BaB4O7 in R32 was studied in r2SCAN, where its magnetization M equals 0.00 μ_B/atom.
CaCuSn in Pnma was studied in PBE, where its magnetization M equals 0.00 μ_B/atom.
Ba2LaTaO6 in P21/c was studied in r2SCAN, where its magnetization M equals 0.00 μ_B/atom.
MgP4 in P21/c was studied in r2SCAN, where its magnetization M equals 0.00 μ_B/atom.
Within r²SCAN+rVV10, MnPtF6 in R-3 is found to have a magnetization M of 0.00 μ_B/atom.
NbCoAl in Cmcm was studied in r2SCAN, where its magnetization M equals 0.60 μ_B/atom.
LaI3 in P63/m was studied in r2SCAN, where its magnetization M equals 0.00 μ_B/atom.
YScSeS in P63mc was studied in PBE, where its magnetization M equals 0.00 μ_B/atom.
Within PBE, LiHB2O4 in Pc is found to have a magnetization M of 0.00 μ_B/atom.
AgAcO2 in R-3m was studied in r2SCAN, where its magnetization M equals 0.00 μ_B/atom.
Within PBE, Ni2SiP in P212121 is found to have a magnetization M of 0.00 μ_B/atom.
Within PBE0, LiFeF4 in I41md is found to have a magnetization M of 0.00 μ_B/atom.
Within r²SCAN+U, PbMn3O4 in I-42m (remark: the magnetic order is undecided) is found to have a magnetization M of 0.00 μ_B/atom.
Li2Cu2ThS4 in R-3m was studied in r2SCAN, where its magnetization M equals 0.00 μ_B/atom.
MgCo2O3 in P-3m1 was studied in r²SCAN+U, where its magnetization M equals 0.00 μ_B/atom.
K3TiCl2F4 in P4/mmm was studied in r²SCAN+U, where its magnetization M equals 0.00 μ_B/atom.
Within r2SCAN, NaMn2Ge2 in I4/mmm is found to have a magnetization M of 0.00 μ_B/atom.
Within r²SCAN+rVV10, KV2OF5 in Imma is found to have a magnetization M of 0.44 μ_B/atom.
Within r2SCAN, LaYSi2O7 in C2 is found to have a magnetization M of 0.00 μ_B/atom.
HgPt2Se3 in P-3m1 was studied in r2SCAN, where its magnetization M equals 0.00 μ_B/atom.
Fr2InBr5 in P4/mmm was studied in r²SCAN+rVV10, where its magnetization M equals 0.00 μ_B/atom.
K2P4O11 in Pba2 was studied in r2SCAN, where its magnetization M equals 0.00 μ_B/atom.
Within r2SCAN, AgPt2O4 in R-3m is found to have a magnetization M of 0.00 μ_B/atom.
Within r²SCAN+rVV10, Mg2GeTeBr4 in P3m1 is found to have a magnetization M of 0.00 μ_B/atom.
Within r2SCAN, Li4BaP2 in R-3m is found to have a magnetization M of 0.00 μ_B/atom.
Pt3Ga7 in Im-3m was studied in PBE, where its magnetization M equals 0.00 μ_B/atom.
Within LDA, IrPt2B2 in R-3m is found to have a magnetization M of 0.00 μ_B/atom.
alpha-CsCrCl3 in P63/mmc was studied in PBE, where its magnetization M equals 0.00 μ_B/atom.
SrCuBi in P63/mmc was studied in r2SCAN, where its magnetization M equals 0.00 μ_B/atom.
Within PBEsol, Ag3Sb in I4/mmm is found to have a magnetization M of 0.00 μ_B/atom.
Within r2SCAN, Mg7O6(OH)2 in I4/mmm is found to have a magnetization M of 0.00 μ_B/atom.
Within r2SCAN, La3Ta2P2N4 in I4/mmm is found to have a magnetization M of 0.00 μ_B/atom.